{"compound": "PbSiGe2", "space_group": "P3m1", "method": "GGA-PBEsol", "heat of formation [eV atom⁻¹]": 0.26}
{"compound": "CuAu-type NaBi", "method": "optB88-vdW", "DOS near E_F (about ±0.2 eV) [states/eV per atom]": 0.413, "G_Hill [GPa]": 14.94, "Young's modulus (Voigt–Reuss–Hill average) [GPa]": 38.33, "C11 [GPa]": 70.37, "C12 [GPa]": 10.37, "C13 [GPa]": 15.11}